Simulation summary

PET-MAD-S 1.6 (machine-learned potential) run on TiMo (Cmmm), +3.6% [100]/[010] shear strain (remark: without LO-TO splitting) finished: top zone-centre optical mode = 235 1/cm
r2SCAN meta-GGA run on Ti₄NbN₅ (C2/m), biaxial ε∥ = +1%, (010) plane finished: DOS near EF (about ±0.2 eV) = 0.423 states/eV per atom, energy difference ΔE with respect to the unstrained lattice = 3.176 meV atom⁻¹, mean in-plane normal stress in the tension-positive convention = 5.552 GPa
GGA-PBE run on VMo₂TaC₄ (R3m) finished: E_f = -0.2 eV/atom
GGA-PBEsol run on zinc-blende SiC, P = 12 GPa finished: enthalpy relative to the P63mc phase (form 1) = 1.56 meV atom⁻¹
GGA-PBEsol run on Rb₂Zn₃GeAs₄ (C222), biaxial ε∥ = -1%, (001) plane finished: unit-cell edge length a = 5.698 angstrom, unit cell dimension b = 14.41 angstrom, unit-cell parameter c = 5.796 angstrom, mass density = 5.160 g cm⁻³, average nearest-neighbor distance = 2.718 angstrom, shortest Zn–neighbor distance in the first coordination shell = 2.543 angstrom
rev-vdW-DF2 run on TaPt₂Se₆ (P-3m1) finished: E_f = -0.5 eV/atom
GGA-PBEsol run on ordered Hf₀.₅Ti₀.₅Si (Pmc2₁) finished: mass density = 7.479 g cm⁻³, average nearest-neighbor distance = 2.517 angstrom, unit-cell edge length a = 3.690 angstrom, unit cell dimension b = 5.097 angstrom, unit-cell parameter c = 6.669 angstrom, ⟨d⟩ from the Hf site to its 7 NNs = 2.680 angstrom
GGA-PBEsol run on ZrTa₂TiSi₄ (Pmmm), P = 3 GPa finished: DOS near EF (about ±0.2 eV) = 0.480 states/eV per atom
PET-OMat-S (machine-learned potential) run on PbCdTe₂ (R-3m), biaxial ε∥ = -1.5%, (0001) plane finished: average volume per atom = 32 Å3/atom
GGA-PBEsol run on Pt₂Ni₆GeSi₇ (Pm), P = 15 GPa finished: computed band gap = 0.0 eV
r2SCAN meta-GGA run on ThPd₂Si₂ (I4/mmm) finished: DOS near EF (about ±0.2 eV) = 0.421 states/eV per atom
TASK run on anatase-type SnO₂ (I4₁/amd) finished: computed direct band gap = 3.238 eV; vs lab value: SnO2 (P42/mnm): band gap 3.64 eV
GGA-PBEsol run on Mg₂GeSiO₆ (R3), biaxial ε∥ = -1%, (0001) plane finished: computed band gap = 4.9 eV
GGA-PBE run on Mn6FePtN2 (P4/mmm) (remark: doubtful) finished: magnetization M = 1.3 μ_B/atom
SevenNet-l3i5 (machine-learned potential) run on NbTi₂Mo₃N₆ (P3m1) (remark: without LO-TO splitting) finished: top zone-centre optical mode = 614 1/cm
GGA-PBE run on InGaAlN₃ (P3m1), [0001] axis strained uniaxially by +1.2% finished: computed direct band gap = 0.747 eV